DFT results

Formula  Symmetry  Case  observed  Functional  Remark  Result
InAlAsBi  Pmm2  keeping the InAlAsSb lattice  -  DFT (PBEsol)  doubtful  VRH shear modulus G 22.16 GPa; VRH-averaged elastic modulus E 59.18 GPa; VRH Poisson's ratio 0.335; polycrystalline longitudinal sound velocity 3.797 km s⁻¹; speed of sound (shear waves, polycrystal) 1.891 km s⁻¹; Debye characteristic temperature from elastic data 206.8 K
samarium cobalt silicide (Sm₃Co₂Si₃)  Cmcm  -  -  DFT (PBE)  -  heat of formation -0.66 eV/atom
Cd2SeTe  P3m1  -1.5% biaxial strain in the (0001) plane  -  DFT (PBE)  -  E_strained − E_unstrained 3.705 meV/atom; average in-plane stress (tensile positive) -1.089 GPa
magnesium zinc selenide (MgZn₃Se₄)  P3m1  under biaxial strain of +4.5% in the (0001) plane, other dimensions fixed  -  PBEsol+D3(BJ)  -  E_strained − E_unstrained 38.46 meV/atom; average in-plane stress (tensile positive) 5.382 GPa
gallium aluminum nitride (GaAlN₂)  P3m1  under biaxial strain of +4.5% in the (0001) plane, other dimensions fixed  -  DFT (PBE)  -  electron effective mass m* 0.21 m_e
wurtzite GaAs  P63mc  -0.75% biaxial strain in the (0001) plane  -  Tersoff (force field)  -  wavenumber of the lowest-lying optical phonon at the Brillouin zone centre (negative if imaginary) 93.54 cm-1
tantalum titanium nitride (TaTiN₂)  P4/mmm  under biaxial strain of +2.4% in the (001) plane, other dimensions fixed  -  DFT-LDA  without LO-TO splitting  highest optical phonon frequency at Γ 549 cm-1
manganese nickel nitride (Mn₃NiN)  Pm-3m  -  -  DFT (PBE)  -  density of states within about 0.2 eV of the Fermi energy 0.993 states/eV per atom; spin polarization P close to the Fermi level 0.68 %; largest on-site spin moment 2.179 μB
InI  -  sheet  -  DFT-LDA  -  electron affinity χ 3.00 eV
BiSbSe₃  Pnma  -  -  DFT-LDA  -  volume 26.6 Å³/atom
ZrTiO4  P-4m2  -  -  DFT-LDA  doubtful  electron effective mass m* 0.92 m_e
Ba₄Mg₂In₂Si₃Ge  Fmm2  uniaxial [001] strain of -1%  -  PET-OMAD-S (machine-learned potential)  -  volume 29.6 Å³/atom
Co-Pt-Ni compound CoPt₂Ni  Pmmm  -  -  EAM (force field)  -  volume 12.8 Å³/atom
YbMn2Sb2  P-3m1  -3% biaxial strain in the (0001) plane  -  DFT (PBEsol)  4f moments left out  magnetic moment 0.00 Bohr magnetons per atom
cubic ScN  -  uniaxial [110] strain of -0.8%  -  SevenNet-l3i5 (machine-learned potential)  -  E_strained − E_unstrained 0.800 meV/atom; uniaxial stress σ (positive in tension) -2.807 GPa
LiMg2  P-3m1  -  -  DFT (PBEsol)  -  C33 62.13 GPa; C44 13.61 GPa
GeTiO₃  Amm2  -  -  MACE-MPA-0 (machine-learned potential)  without LO-TO splitting  highest optical phonon frequency at Γ 621 cm-1
zinc-blende GaN  F-43m  at 4 GPa  GaN (zincblende, F-43m) at ambient pressure: band gap = 3.23 eV (direct, modulated photoreflectance)  DFT (PBE)  -  calculated energy gap 1.94 eV
mercury magnesium sulfide (HgMg₃S₄)  Pm  at 4.5 gigapascals  -  DFT (PBEsol)  -  volume 21.7 Å³/atom
TaMoS₃Se  P3m1  (0001) plane strained biaxially by +1%  -  DFT-LDA  -  density of states within about 0.2 eV of the Fermi energy 0.426 states/eV per atom
palladium platinum silicide (PdPtSi₂)  P2₁/m  uniaxial [010] strain of -1%  -  DFT (PBEsol)  -  cell parameter a 5.563 angstrom; unit cell dimension b 3.519 angstrom; unit-cell edge length c 6.005 angstrom; crystal density 10.11 g/cc; average nearest-neighbor distance 2.427 angstrom; d_min(Pt–first shell) 2.432 angstrom
Zn₂SeS  P-4m2  -  -  CHGNet 0.3.0 (machine-learned potential)  without LO-TO splitting  highest optical phonon frequency at Γ 250 cm-1
Ta2Mo3Co3  Amm2  at 2.5 GPa  -  PET-OMat-S (machine-learned potential)  -  volume 14.4 Å³/atom
CuGaHfTiO₆  R3  -  -  SevenNet-l3i5 (machine-learned potential)  -  wavenumber of the lowest-lying optical phonon at the Brillouin zone centre (negative if imaginary) 54.58 cm-1
Yb₂SO  P4/mmm  -  -  DFT (PBE)  doubtful  wavenumber of the lowest-lying optical phonon at the Brillouin zone centre (negative if imaginary) -76.98 cm-1
Fe6AlPN2  I-42m  -  -  DFT (PBEsol)  -  density of states within about 0.2 eV of the Fermi energy 0.655 states/eV per atom; spin polarization P close to the Fermi level 13.64 %; largest on-site spin moment 1.384 μB
Ge₇Si₃  R3m  -  -  PET-OMAD-S (machine-learned potential)  without LO-TO splitting  highest optical phonon frequency at Γ 465 cm-1
molybdenum titanium selenide (Mo₃TiSe₈)  Pmm2  -  -  DFT-LDA  -  heat of formation -0.79 eV/atom
BaB₂S₄  Cc  (100) plane strained biaxially by -1.2%  -  MACE-MPA-0 (machine-learned potential)  -  E_strained − E_unstrained 1.314 meV/atom; average in-plane stress (tensile positive) -0.795 GPa
Cu₃TeS₃Cl  R3m  (0001) plane strained biaxially by +1%  -  DFT (PBEsol)  -  E_strained − E_unstrained 1.144 meV/atom; average in-plane stress (tensile positive) 1.035 GPa
ZnSnN2  R3m  +1.5% biaxial strain in the (11-20) plane  -  PBE+D3(BJ)  -  volume 14.2 Å³/atom
Ru-Co compound Ru₇Co  Im-3m  -  -  PET-OMat-S (machine-learned potential)  -  volume 13.9 Å³/atom